At the HSE06 hybrid DFT level, SnZr3O8 [P1] shows a formation energy from the elements of -3.08 eV/atom.
At the r2SCAN meta-GGA level, AuMnLi [P4/nmm] shows a net magnetization of 0.00 Bohr magnetons per atom.
According to HSE06 hybrid DFT, La2BaGeTe2 [P-3m1] has a net magnetization of 0.00 Bohr magnetons per atom.
At the r2SCAN meta-GGA level, SnTi3O7 [P-1] shows an incompressibility of 142 GPa.
According to r²SCAN+U, MoO2H [P21/m] has a cell volume per atom of 10.6 Å^3/atom.
According to r²SCAN+rVV10, the (011) facet of Ga4Zn3CuBa16N16 [P-1] has a surface energy of 0.66 J/m^2.
At the r²SCAN, at 300 K with vibrations level, Ti5B6 [Cmmm] shows a r2SCAN volume at 300 K including vibrational effects of 10.11 Å^3/atom.
According to Boltzmann equation in the hybrid HSE06, with O's mass set to 4, nickel monoxide (NiO) [Fm-3m] (temperature: 300, mass of: O, mass: 4.0) has an average phonon linewidth-to-frequency ratio at 300 K from the HSE06 Boltzmann transport equation with the mass of one element altered of 1.13 %, a relative coherence contribution to the lattice thermal conductivity at 300 K (BTE, HSE06, mass of one element modified) of 0.17 %, a Γ_4ph/Γ_total of heat-carrying modes (300 K, BTE, HSE06, modified mass for one element) of 9.8 % and a phonon mean free path at 50% cumulative lattice thermal conductivity at 300 K (BTE, HSE06, one element's mass changed) of 163.5 nm.
At the r²SCAN+rVV10 level, MgErRbBr6 [P312] shows a formation energy from the elements of -1.94 eV/atom.
According to perturbation theory (r²SCAN), HgCu2SiTe3S [Cm] has an ε_inf specified in the AMSET settings of 12.2.
At the linear response in r²SCAN level, Pd2SrGe [R-3m] shows an electron-phonon coupling constant of 0.54.
According to r2SCAN meta-GGA, RuHfP [P4/nmm] has a cell volume per atom of 15.4 Å^3/atom.
According to r2SCAN meta-GGA, the (20-21) facet of Be3CoV3B2 [P-62m] (non-spin-polarized) has an electron work function of 4.61 eV.
According to r2SCAN meta-GGA, the (001) surface of LiInSn2 [P4/mmm] has a surface energy of 0.44 J/m^2.
According to HSE06 hybrid DFT, palladium dioxide (PdO2) [P-3m1] has a calculated VBM–CBM gap of 2.43 eV.
According to HSE06+D3, iodine trichloride (ICl3) [P212121] has a calculated VBM–CBM gap of 3.22 eV.